1. Ti8PbGe3 (space group Imm2), at 2.5 GPa: PBEsol lowest zone-centre optic mode frequency (negative when imaginary) 91.38 cm^-1
2. chalcopyrite AgTlSe2 (space group I-42d, #122), biaxially strained by -2.25% in the (100) plane, cell otherwise fixed: PET-OMAD-S (machine-learned potential) lowest zone-centre optic mode frequency (negative when imaginary) 19.50 cm^-1
3. Be1 S2 Zn1 (space group Pmn21, #31): PET-MAD-S 1.6 (machine-learned potential) lowest zone-centre optic mode frequency (negative when imaginary) 91.05 cm^-1, average κL at 300 K 19.67 W/m·K, average lattice thermal conductivity of the isotopically pure crystal at 300 K 20.75 W/m·K
4. O6 Ru1 Sc1 Sr2 (space group Fm-3m, #225), in the unit cell of Ba2ScRuO6: MACE-MPA-0 (machine-learned potential) lowest zone-centre optic mode frequency (negative when imaginary) -106.4 cm^-1
5. Ag1 Cu1 Mg1 S2 (space group Pccm, #49), at 1.5 gigapascals: HSE06 lowest zone-centre optic mode frequency (negative when imaginary) 30.79 cm^-1
6. Cs3TlF4 (space group R3m), -2% biaxial strain in the (0001) plane: PET-MAD-S 1.6 (machine-learned potential) lowest zone-centre optic mode frequency (negative when imaginary) 30.58 cm^-1
7. Co2 La2 O3 S2 (space group I4/mmm, #139): PET-OMat-S (machine-learned potential) (remark: not the ground state) lowest zone-centre optic mode frequency (negative when imaginary) 20.43 cm^-1
8. hcp Co (space group P63/mmc, #194): EAM (force field) lowest zone-centre optic mode frequency (negative when imaginary) 163.5 cm^-1
9. Au1 Bi1 S2 (space group R-3m, #166), -1.5% equibiaxial strain in (0001): PET-OMat-S (machine-learned potential) lowest zone-centre optic mode frequency (negative when imaginary) 40.76 cm^-1
10. W5Mo (space group P4/mmm): r2SCAN lowest zone-centre optic mode frequency (negative when imaginary) 95.53 cm^-1
11. Ac1 La1 Rb2 Se4 (space group P2/m, #10): SevenNet-l3i5 (machine-learned potential) lowest zone-centre optic mode frequency (negative when imaginary) 44.04 cm^-1
12. Te1 Zn1 (space group P6422, #181): Stillinger-Weber (force field) (remark: doubtful: it relaxed to a cell whose proportions differ from the given one's by over 8%) lowest zone-centre optic mode frequency (negative when imaginary) 58.44 cm^-1
13. C2 S1 Si1 V4 (space group P-6m2, #187): PBEsol lowest zone-centre optic mode frequency (negative when imaginary) 139.4 cm^-1, basal-plane ρe-ph at 300 K 26.45 μΩ·cm, ρc (phonon-limited, 300 K) 48.26 μΩ·cm, λe-ph 0.499, mean free path of electrons at 300 K 3.880 nm
14. Ba1 Br1 Se1 (space group Immm, #71): PET-OMAD-S+D3(BJ) (machine-learned potential) lowest zone-centre optic mode frequency (negative when imaginary) 40.30 cm^-1
15. K6Cd3O (space group C2/m): PBEsol lowest zone-centre optic mode frequency (negative when imaginary) 11.49 cm^-1
16. ScAs3S6 (space group R3m), on the lattice of ScAs3Se6: rVV10 lowest zone-centre optic mode frequency (negative when imaginary) -123.8 cm^-1
17. WPtMo2S8 (space group P-6m2): r2SCAN+D3(BJ) lowest zone-centre optic mode frequency (negative when imaginary) 16.71 cm^-1
18. Ba1 Cd1 In3 (space group I-4m2, #119), -1% uniaxial deformation along [100]: PBEsol lowest zone-centre optic mode frequency (negative when imaginary) 31.14 cm^-1
19. Ta3Rh5 (space group Cmmm), -0.8% biaxial strain in the (001) plane: PBEsol lowest zone-centre optic mode frequency (negative when imaginary) 98.44 cm^-1
20. XeF2 (space group I4/mmm), at 6 GPa: HSE06+D3 lowest zone-centre optic mode frequency (negative when imaginary) 178.0 cm^-1
21. In1 N5 Sc4 (space group Immm, #71): PBEsol lowest zone-centre optic mode frequency (negative when imaginary) 117.7 cm^-1
22. Co1 F6 Pt1 (space group R-3, #148), -0.8% equibiaxial strain in (10-10): PBEsol lowest zone-centre optic mode frequency (negative when imaginary) 137.1 cm^-1
23. Al3 Cu4 Ga1 Ge4 (space group I4mm, #107): r2SCAN lowest zone-centre optic mode frequency (negative when imaginary) 44.19 cm^-1
24. ScBiO3 (space group Cc): r2SCAN lowest zone-centre optic mode frequency (negative when imaginary) 49.18 cm^-1